- N6 Ta5 in P6_3/mcm, #193, Pd_i defect: RPBE on r2SCAN geometries (remark: not checked against measurements) E_sol(Pd) vs. bulk Pd 4.19 eV
- Rh atom inserted into amorphous La2Si2O7, q = -1 e, Fermi level in mid-gap, arithmetic mean over the global-minimum sites of the cells: r2SCAN (remark: not checked against measurements; a learned potential made the glass) E_sol vs. bulk Rh 3.09 eV, solution energy relative to a free Rh atom -2.31 eV
- N5 Ta4 in I4/m, #87, Mn_Ta defect, chemical potentials bounded by the elemental phases or spontaneous vacancy formation, competing compounds not considered: r2SCAN (remark: not checked against measurements) Mn impurity formation energy in the Ta-rich limit, referenced to bulk Mn 1.51 eV, Mn impurity formation energy in the N-rich limit, referenced to bulk Mn -0.45 eV
- Ag atom inserted into amorphous ZrSiO4, q = +1 e, Fermi level in mid-gap, arithmetic mean over the global-minimum sites of the cells: r2SCAN (remark: not checked against measurements; a learned potential made the glass) E_sol vs. bulk Ag 0.38 eV, solution energy relative to a free Ag atom -2.49 eV